Q: What does the study of adsorption in HSE06+D4 (starting from r2SCAN's structures) give for the (201) surface of Lu2Pd2Sn (P4/mbm)?
A: The ΔE_ads of H (HSE06-D4) is -0.68 eV, the ΔE_ads of N (HSE06-D4) is -0.32 eV and the HSE06+D4 adsorption energy difference (H minus N) is -0.36 eV.

Task: estimate the the study of adsorption in HSE06+D4 (starting from r2SCAN+rVV10's structures) result for a (130)-oriented surface of Ti4CuN2 (Cmcm).
Answer: ΔE_ads of H (HSE06-D4) -1.42 eV

Q: What does the study of adsorption in HSE06+D4 (starting from r2SCAN's structures) give for a (100)-oriented surface of copper tantalum telluride (P-43m) (remark: at this coverage)?
A: The ΔE_ads of H (HSE06-D4) is 0.93 eV.

Q: What does the study of adsorption in HSE06+D4 (starting from r2SCAN's structures) give for a (100)-oriented surface of δ-hafnium nitride?
A: The ΔE_ads of H (HSE06-D4) is -0.71 eV, the ΔE_ads of Cl (HSE06-D4) is -2.82 eV and the HSE06+D4 adsorption energy difference (H minus Cl) is 2.11 eV.

Task: estimate the the study of adsorption in HSE06+D4 (starting from r2SCAN's structures) result for a (001)-oriented surface of nickel tellurite (Pnma).
Answer: ΔE_ads of H (HSE06-D4) 0.65 eV

Q: What does the study of adsorption in HSE06+D4 (starting from r2SCAN's structures) give for the (0001) surface of LiLa2FeO6 (R-3)?
A: The ΔE_ads of H (HSE06-D4) is -1.98 eV.

Task: estimate the the study of adsorption in HSE06+D4 (starting from r2SCAN's structures) result for a (112)-oriented surface of La2Ni4Sn3Ge (P-4m2).
Answer: ΔE_ads of H (HSE06-D4) -0.53 eV, E_ads of CO (HSE06+D4) -1.90 eV and HSE06-D4 adsorption energy of H relative to that of CO 1.37 eV

Q: What does the study of adsorption in HSE06+D4 (starting from r2SCAN's structures) give for a (110)-oriented surface of Al2GeTe (I-42d)?
A: The ΔE_ads of H (HSE06-D4) is -0.13 eV.

Task: estimate the the study of adsorption in HSE06+D4 (starting from r2SCAN's structures) result for a (11-20)-oriented surface of Zn2InGaO5 (P63/mmc).
Answer: ΔE_ads of H (HSE06-D4) -0.449 eV

Task: estimate the the study of adsorption in HSE06+D4 (starting from r2SCAN+rVV10's structures) result for a (11-3)-oriented surface of YCu2Ga3 (C2/m).
Answer: ΔE_ads of H (HSE06-D4) -0.49 eV

Q: What does the study of adsorption in HSE06+D4 (starting from r2SCAN's structures) give for a (0001)-oriented surface of Pd6Cu7 (P63/mmc) (remark: on one of two sides that nearly tie)?
A: The ΔE_ads of H (HSE06-D4) is -0.49 eV and the HSE06-D4 adsorption energy of H relative to that of CO is 1.20 eV.

Q: What does the study of adsorption in HSE06+D4 (starting from r2SCAN's structures) give for a (011)-oriented surface of MnP-type palladium monogermanide?
A: The ΔE_ads of H (HSE06-D4) is -0.24 eV, the ΔE_ads of S (HSE06-D4) is -0.52 eV and the HSE06+D4 adsorption energy difference (H minus S) is 0.27 eV.

Task: estimate the the study of adsorption in HSE06+D4 (starting from r2SCAN's structures) result for the (001) surface of InTaO3 (C2/m) (remark: at this coverage).
Answer: ΔE_ads of H (HSE06-D4) 0.64 eV

Q: What does the study of adsorption in HSE06+D4 (starting from r2SCAN's structures) give for a (20-1)-oriented surface of Hf3NiGe3 (C2/m)?
A: The ΔE_ads of H (HSE06-D4) is -1.05 eV, the ΔE_ads of S (HSE06-D4) is -2.82 eV and the HSE06+D4 adsorption energy difference (H minus S) is 1.77 eV.

Task: estimate the the study of adsorption in HSE06+D4 (starting from r2SCAN's structures) result for a (01-12)-oriented surface of HfTi2C3 (P-3m1).
Answer: ΔE_ads of H (HSE06-D4) -0.87 eV, ΔE_ads of N (HSE06-D4) -0.30 eV and HSE06+D4 adsorption energy difference (H minus N) -0.57 eV

Q: What does the study of adsorption in HSE06+D4 (starting from r2SCAN's structures) give for a (001)-oriented surface of WMoC2 (Pmm2)?
A: The ΔE_ads of H (HSE06-D4) is -1.75 eV, the ΔE_ads of N (HSE06-D4) is -2.18 eV and the HSE06+D4 adsorption energy difference (H minus N) is 0.43 eV.